{"compound": "V₂Se₃", "space_group": "R3̄c, rhombohedral", "method": "rSCAN", "remark": "not the ground state; doubtful: it includes the strain energy of another functional's geometry", "E_form [eV atom⁻¹]": -0.8}
{"compound": "AgAuPdSr", "space_group": "I4̄m2, tetragonal", "method": "rev-vdW-DF2", "remark": "doubtful: it includes the strain energy of another functional's geometry", "E_form [eV atom⁻¹]": -0.3}
{"compound": "CuPtSn8", "space_group": "C222", "method": "optB88-vdW", "remark": "doubtful: it includes the strain energy of another functional's geometry", "E_form [eV atom⁻¹]": -0.1}
{"compound": "MoLi₂Br₆", "space_group": "R3̄, rhombohedral", "method": "TM", "remark": "doubtful: it includes the strain energy of another functional's geometry", "E_form [eV atom⁻¹]": -1.2}
{"compound": "Ti6In2O", "space_group": "P-3m1", "method": "MACE-MPA-0 (machine-learned potential)", "E_form [eV atom⁻¹]": -0.8}
{"compound": "vacancy-ordered double perovskite cesium hexaiodotellurate(IV)", "method": "HSE06", "E_form [eV atom⁻¹]": -1.0}
{"compound": "OsYGe₃", "space_group": "I4mm, tetragonal", "method": "HSE06", "remark": "doubtful: it includes the strain energy of another functional's geometry", "E_form [eV atom⁻¹]": -0.5}
{"compound": "Ti2TaGe2Si4", "space_group": "C222", "method": "optPBE-vdW", "E_form [eV atom⁻¹]": -0.4}
{"compound": "ZnHfO3", "space_group": "R-3", "method": "SevenNet-0 (machine-learned potential)", "E_form [eV atom⁻¹]": -2.6}
{"compound": "ScCo2BSi", "space_group": "I4mm", "method": "HSE06", "E_form [eV atom⁻¹]": -0.5}
{"compound": "ZnAl₂Se₄ (zinc aluminum selenide)", "space_group": "P4̄2m, tetragonal", "method": "MS2", "remark": "doubtful: it includes the strain energy of another functional's geometry", "E_form [eV atom⁻¹]": -0.9}
{"compound": "CdKSb", "space_group": "P6₃/mmc, hexagonal", "method": "rSCAN", "E_form [eV atom⁻¹]": -0.5}
{"compound": "AlAg₂", "space_group": "I4/mmm, tetragonal", "method": "HSE06", "E_form [eV atom⁻¹]": -0.1}
{"compound": "GaGe2P", "space_group": "I-42d", "method": "r2SCAN", "E_form [eV atom⁻¹]": -0.1}
{"compound": "Li₂Cs₃Br₅", "space_group": "Imm2, orthorhombic", "method": "AM05", "E_form [eV atom⁻¹]": -1.9}
{"compound": "Zn₆ZrSc₂", "space_group": "P6/mmm, hexagonal", "method": "MS-PBEl", "remark": "doubtful: it includes the strain energy of another functional's geometry", "E_form [eV atom⁻¹]": -0.4}
{"compound": "ZnHgTe₂", "space_group": "I4̄2d, tetragonal", "method": "HSE06", "E_form [eV atom⁻¹]": -0.4}
{"compound": "InRu₃SiGe", "space_group": "I4/mmm, tetragonal", "method": "BEEF-vdW", "E_form [eV atom⁻¹]": -0.3}
{"compound": "GaCa₃AsO₃", "space_group": "P6₃/mmc, hexagonal", "method": "MACE-MPA-0 (machine-learned potential)", "E_form [eV atom⁻¹]": -2.0}
{"compound": "CaLa2AlO", "space_group": "P4/mmm", "method": "SevenNet-0 (machine-learned potential)", "E_form [eV atom⁻¹]": -1.4}
{"compound": "Ru₄NbY₃", "space_group": "P4/mmm, tetragonal", "method": "r2SCAN", "E_form [eV atom⁻¹]": -0.4}
{"compound": "AlGaSrTe₄", "space_group": "P4/nbm, tetragonal", "method": "mBEEF", "E_form [eV atom⁻¹]": -0.9}
{"compound": "SnCuPd₂", "space_group": "P4/mmm, tetragonal", "method": "HSE06", "E_form [eV atom⁻¹]": -0.5}
{"compound": "VMoSe₄", "space_group": "P6̄m2, hexagonal", "method": "vdW-DF-C09", "E_form [eV atom⁻¹]": -0.7}
{"compound": "Nb2Ru3Al", "space_group": "Cmmm", "method": "r2SCAN+SOC", "E_form [eV atom⁻¹]": -0.5}
{"compound": "CuCdPbMgTe₄", "space_group": "P2/m, monoclinic", "method": "MACE-MPA-0 (machine-learned potential)", "E_form [eV atom⁻¹]": -0.3}
{"compound": "Mn2SiSe4", "space_group": "Cmmm", "method": "r2SCAN", "E_form [eV atom⁻¹]": -0.7}
{"compound": "Sc2InAuO6", "space_group": "P-1", "method": "LDA", "remark": "doubtful: it includes the strain energy of another functional's geometry", "E_form [eV atom⁻¹]": -2.5}
{"compound": "Sb₂O₂Se", "space_group": "I4/mmm, tetragonal", "method": "MS0", "E_form [eV atom⁻¹]": -0.9}
{"compound": "Zr₃S₅Se", "space_group": "Cm, monoclinic", "method": "rVV10", "E_form [eV atom⁻¹]": -1.6}
{"compound": "In₅PSb₄", "space_group": "R3m, rhombohedral", "method": "BEEF-vdW", "E_form [eV atom⁻¹]": -0.1}
{"compound": "rock-salt scandium monoselenide", "space_group": "Fm3̄m, cubic", "method": "rSCAN", "E_form [eV atom⁻¹]": -1.8}